bare AlN (10$\bar{1}$0) substrate, surface Al atom (bonded to 3 N, and to Cl of the adsorbate; level with the adsorbate-free surface's top heavy atom; Al-N 1.78 to 1.90 Å, Al-adsorbate Cl 2.29 Å; one of 2 alike) beside intact adsorbed TaCl5, adsorbed at a surface density of 1.08 × 10¹⁴ per cm² | HSE06 ΔSCF on r2SCAN+rVV10 geometries (remark: its lab check passed, but had no case like this; partly dissociated, with a bond stretched by over 18%; at best metastable, as a reacted form is lower) | Al 2p3/2 core-level shift with respect to the substrate line 0.40 eV
HfO2 (space group Pca21), Ti on Hf's site next to Zr on Hf's site, charge -1, spin 1/2, about C1 symmetry, nucleus: Hf with 7 O at 2.05 to 2.26 Å, 3.54 Å from the atom with the most spin | DD-PBE0 on HSE06 geometries (remark: the electron may be partly the host's own) | integrated spin magnetization in the atom's Voronoi volume 0.000 electrons
additional palladium atom in the amorphous Ti$_{35}$Al$_{15}$N$_{50}$ matrix, geometry-optimized from the largest cavities, site average | PBEsol on r2SCAN geometries (remark: the same calculation in r2SCAN missed its lab check; a learned potential made the glass; other atoms move most in some hops; the glass settled further at some sites; single hops understate the barrier to diffusion) | energy barrier of the most facile single hop 1.27 eV | dissolution energy at the saddle point of the lowest-barrier hop, relative to bulk Pd 1.84 eV
gas-phase dissociative ionization e⁻ + CoCp(NCMe) → Co(NCMe) + Cp⁺ + 2 e⁻, NCMe: acetonitrile | B2GP-PLYP-D3(BJ)//ωB97X-D3(BJ) (remark: not checked against measurements; a ground state's spin is unsure; spin-contaminated) | E$_{th}$ (thermochemical, 0 K) 11.48 eV
(100) ScF$_{3}$ at the fivefold site, ligand transfer F* + SiHCl(CH3)2 → Cl* + SiHF(CH3)2, which hands Cl to a top Sc atom (originally bonded to 5 F), 1.62 nm² slab cell | transition-state theory on ωB97M-V//r2SCAN+rVV10 (remark: r2SCAN+rVV10 missed its lab check on barriers; a lower path may exist) | log10 of the rate per vacant site in s⁻¹ for barrier crossing from the gas phase, 1 Torr and 150 °C 3.2 | log10 of the rate per vacant site in s⁻¹ for barrier crossing from the gas phase, 1 Torr and 250 °C 2.5 | log10 of the rate per vacant site in s⁻¹ for barrier crossing from the gas phase, 1 Torr and 350 °C 2.0 | log10 of the rate coefficient in s⁻¹ for crossing the activation barrier from the adsorbed state, 150 °C 4.3 | log10 of the rate coefficient in s⁻¹ for crossing the activation barrier from the adsorbed state, 250 °C 5.8 | log10 of the rate coefficient in s⁻¹ for crossing the activation barrier from the adsorbed state, 350 °C 6.7
OH-terminated α-cristobalite SiO$_{2}$(101) (4.9 single silanols/nm²), etch step (*O)3SiF + HF(g) + NH3(g) → (*O)2SiF2 + *OH + NH3(g) (HF breaking the Si-O back bond, with NH3 as the proton's relay), 1.63 nm² slab cell | RPBE//r2SCAN+rVV10 (remark: r2SCAN+rVV10 missed its lab check on barriers) | activation energy from the adsorbed state 1.43 eV | ΔE$_{TS}$ (relative to the separated reactants) 0.43 eV | activation energy of the reverse reaction, measured from the adsorbed products 0.15 eV
(110) surface of molybdenum with a 2×1 superstructure of oxygen in threefold hollows at half-monolayer coverage, surface Mo atom (bonded to O and 10 Mo, and to 2 F of the adsorbate; 1.1 Å below the adsorbate-free surface's top heavy atom) beside reacted ClF3 (split into Cl (on Mo) and 3 × F (on Mo)), adsorbed at a surface density of 0.89 × 10¹⁴ per cm² | r2SCAN on r2SCAN+rVV10 geometries (remark: other products may be lower) | Q$_{Bader}$ of Mo (ground state) 0.71 e | final-state Bader charge of Mo, including the core-hole charge 0.26 e
pre-reactive complex of the abstraction ReF$_{6}$ + CH$_{3}$ → ReF$_{5}$ + CH$_{3}$F in the gas phase, 2S+1 = 3 | r2SCAN-D4//ωB97X-D3(BJ) (remark: not checked against measurements; strong spin-orbit coupling is left out) | enthalpy relative to the separated reactants at 298 K -7.0 kJ mol⁻¹
bare Pt(111) surface, ordered monolayer of the thiol C2H6S (R-SH → RS* + ½ H2, R = ethyl), 3.75 × 10¹⁴ molecules/cm², 1 per cell | rev-vdW-DF2 (remark: this kind of calculation missed its lab check; such changes were mostly too negative) | work function shift relative to the uncoated surface -2.10 eV
an extra V atom in amorphous Ti35Al15N50, relaxed from the largest voids, mean over sites | r²SCAN (remark: a learned potential made the glass) | Bader charge of V at its equilibrium site 1.37 e | Bader volume of V at rest 10.1 Å³ | m_V at the local minimum 1.50 μB | shortest V–X distance (X = any atom), relaxed geometry 2.01 Å
bixbyite In2O3 (space group Ia-3), Ga on In's site next to interstitial O, in its lowest form at each charge | HSE (remark: not checked against measurements) | ΔE^f (q = 0, hydrostatic, ΔV/V$_{0}$ = -1.5%) -4 meV | ΔE^f (q = 0, hydrostatic, ΔV/V$_{0}$ = +1.5%) 3 meV | formation energy shift for q = 0 under -2% in-plane biaxial strain on (001), energetically preferred orientation -61 meV | formation energy shift for q = 0 under +2% in-plane biaxial strain on (001), energetically preferred orientation -31 meV | change in defect formation energy at -1% strain under uniaxial stress along [110] for charge state 0, most favorable orientation -30 meV | change in defect formation energy at +1% strain under uniaxial stress along [110] for charge state 0, most favorable orientation -38 meV
wurtzite-structure GaN containing 8.33 at.% lithium and 16.7 at.% titanium relative to total cations, relaxed lattice parameters and positions (zero stress), one Ga$_{36}$Ti$_{8}$Li$_{4}$N$_{48}$ SQS, no configurational averaging | r2SCAN+rVV10 | average AIM (Bader) charge of Ga 1.66 e | average AIM (Bader) charge of Ti 2.04 e | average AIM (Bader) charge of Li 0.88 e | average AIM (Bader) charge of N -1.66 e
single Co adatom on the Al(111) surface alloy with 25 at.% Ag in the outermost layer | RPBE (remark: not checked against measurements; the adatom is metastable, as it's lower once it enters or rearranges the surface; functionals disagree on its spin; the added element's arrangement is assumed) | hopping barrier along the easiest diffusion direction 0.680 eV | energy barrier for the exchange mechanism with a surface atom 0.404 eV
ditungsten nitride (W$_{2}$N) (space group I4$_{1}$/amd), unsupported nanowire of diameter 0.46 nm with its axis along [100], made, modeled as a periodic W$_{4}$N$_{2}$ cell of 6 atoms | r²SCAN (remark: magnetic here, unlike the bulk, perhaps spuriously; another spin state competes) | max. site magnetic moment 0.05 μB | minimum local magnetic moment (negative if antiparallel to the largest) 0.00 μB | sum of local magnetic moments per 6-atom cell 0.12 μB
N_O near the SiO$_{2}$/Al$_{0.25}$Ga$_{0.75}$N heterointerface on the polar faces, a-SiO$_{2}$/Al$_{0.25}$Ga$_{0.75}$N(000$\bar{1}$) N-face, interface 2, 2.5 Å into the a-SiO$_{2}$, site bonded to 2 Si | HSE (remark: one site in one model; includes a wider rearrangement of the stack; not converged with the cell's size; this method missed its lab check; includes rebonding) | E$_{T}$,vert(+2→+1) − E$_{V}$(Al$_{0.25}$Ga$_{0.75}$N) 2.65 eV | energy gained by relaxing the defect in charge state +1 from the geometry of charge state +2 1.74 eV | ΔQ (+2/+1) 14.1 amu^½ Å
the gas-phase ion-pair formation e⁻ + ScCl2(OtBu) → ScCl2⁻ + OtBu⁺ (rearranged) + e⁻ | B2GP-PLYP-D3(BJ)//ωB97X-D3(BJ) (remark: not checked against measurements) | E$_{th}$ (thermochemical, 0 K) 9.66 eV
Ti(OiPr)4 adsorbed on hydroxylated β-Ga2O3(010), with 5.8 terminal OH and 5.8 bridging OH per nm², undissociated, 0.49 molecules/nm² | r2SCAN+rVV10 | Q$_{Bader}$(adsorbate), net 0.03 e | change in vacuum level on adsorption -0.34 eV
bond scission in RhCl(CO)$_{2}$* to give RhCl(CO)* and CO* on the RhAl(110) slab terminated by Al and Rh and precovered with rhodium at 15.8 atoms/nm², slab cell with a surface area of 1.01 nm² | harmonic transition-state theory on optB88-vdW//rev-vdW-DF2 (remark: the same calculation in rev-vdW-DF2 missed its lab check on clean surfaces' barriers; the surface itself rearranges; may be too fast, as any rise to the separated fragments isn't counted) | log10(k$_{1}$/s⁻¹), forward step, T = 200 °C 10.8 | log10(k$_{1}$/s⁻¹), forward step, T = 300 °C 11.2 | log10(k$_{1}$/s⁻¹), forward step, T = 400 °C 11.5 | log10 γ at 300 °C, γ = reaction probability per gas-surface collision 0.0
interstitial hydrogen in amorphous indium tungsten zinc oxide (In:W:Zn = 3:1:2), model 5 (155 atoms/cell) | HSE (remark: a learned potential made the glass; the activation energy is too high, to judge by measurements on In-Ga-Zn oxides) | long-range migration enthalpy E$_{m}$ from the ground-state site, q = +1 1.27 eV
2×1-reconstructed Si(001) with rebonded SB steps, otherwise H-terminated, reaction SiH3Cl(g) → SiH2Cl* + H* (dissociative adsorption) at the two atoms of the upper terrace's last dimer (bare Si and bare Si), in-plane supercell area 4.73 nm² | rev-vdW-DF2//r2SCAN+rVV10 (remark: not checked against measurements) | pre-reaction adsorption energy, negative when bound -0.31 eV | product energy referenced to the separated reactants -2.10 eV
hafnon (hafnium orthosilicate), Cu-on-Hf substitution (CuHf), charge -1, spin 1, about C2v symmetry, nucleus: O with 1 Si at 1.62 Å, 1 Cu at 2.18 Å and 1 Hf at 2.19 Å, 2.18 Å from the atom with the most spin, mean of 2 alike | HSE | isotropic ¹⁷O hyperfine constant A$_{iso}$ -24.6 MHz | ¹⁷O anisotropic HFCC A$_{aniso}$ (A∥ = A$_{iso}$ + 2A_aniso) -5.46 MHz | ¹⁷O quadrupole coupling constant 3.74 MHz | η$_{Q}$ 0.87 | integrated spin magnetization in the atom's Voronoi volume 0.061 electrons | s-projected spin magnetization within the atom's PAW sphere 0.006 electrons
amorphous In-Ga-Zn oxide (In:Ga:Zn = 1:1:2), O atom (of a hydroxyl; neighbours Ga at 1.93 Å (which has 4 O), Zn at 2.06 Å (4 O), In at 2.31 Å (6 O); H at 0.982 Å; 0.98 Å from the defect) at interstitial H (charge +1; as a hydroxyl; nearest metals Ga at 2.4 Å, Zn at 2.5 Å, Ga at 2.7 Å, Zn at 2.8 Å and In at 2.9 Å), 1 eV broadening, energy scale calibrated to ZnO's measured peak | r2SCAN with half a core hole (remark: such values missed their lab check; a learned potential made the glass) | photon energy at which the O K-edge absorption cross section first reaches 0.25 Mb 534.40 eV | normalized first moment of the O K-edge XAS spectrum over 528–548 eV 540.30 eV | position of the only O K-edge absorption peak 539.7 eV
interstitial H in amorphous In-Ga-Zn oxide (In:Ga:Zn = 4:1:1), 174-atom sample no. 6 | HSE06 (relaxed in HSE06) + transition-state theory with r2SCAN prefactors (remark: a learned potential made the glass; the activation energy is too high, to judge by measurements) | log10 of the diffusion prefactor in cm²/s (charge +1, 100 to 400 °C) 0.4
hydrolytic cleavage of the Si-P linkage of SiF$_{3}$-PH$_{2}$ in water (cluster model of P-doped Si), in neat water with 3 additional explicit waters, associative route | ωB97M-V/C-PCM//B3LYP-D4 (remark: this method missed its lab check; no saddle was found, so a constrained structure stands in for it) | free energy of the Si–O bond-forming transition state TS1 relative to the isolated reactants at 25 °C 30.7 kJ mol⁻¹ | ΔG(TS4) vs. separated reactants (Si-O formation, 25 °C) 14.1 kJ mol⁻¹